## monoclinic hafnium niobium titanium carbide (Hf₃Nb₃TiC₇) (Cm, No. 8), neutral point defect v_C (site 2 of 7), 42-atom cell, from the pure elements
r2SCAN+SOC results
remark: doubtful: it includes the strain energy of another functional's geometry
defect formation energy: -0.04 eV

## rhombohedral gallium aluminum arsenide (Ga₄Al₃As₇) (R3, No. 146), neutral point defect Ga_As (next to 2 Al and 2 Ga), 56-atom cell, from the pure elements
SevenNet-0 (machine-learned potential) results
defect formation energy: 1.55 eV

## Na3VBr6 (C2), neutral Br vacancy (site 2 of 3), 30-atom cell, from the pure elements
r2SCAN results
defect formation energy: 1.97 eV

## Zn3AsBr2I (Pm), neutral I interstitial, 28-atom cell, from the pure elements
r2SCAN+D4 results
defect formation energy: 1.08 eV

## cubic Al₆Cd₄O₁₂Te (I4̄3m, No. 217), neutral point defect Al_Cd, 46-atom cell, from the pure elements
r2SCAN results
defect formation energy: -0.95 eV

## monoclinic lanthanum yttrium arsenide (La₅YAs₆) (C2/m, No. 12), neutral point defect Yᵢ, 36-atom cell, from the pure elements
AM05 results
remark: doubtful: it includes the strain energy of another functional's geometry
defect formation energy: 1.62 eV

## monoclinic yttrium scandium indium nitride (YSc₅InN₇) (Cm, No. 8), neutral point defect v_N (site 2 of 7), 28-atom cell, from the pure elements
r2SCAN results
defect formation energy: 3.23 eV

## hexagonal CaY₂Ag₆ intermetallic (P6/mmm, No. 191), neutral point defect Y_Ag, 27-atom cell, from the pure elements
r2SCAN results
defect formation energy: 1.02 eV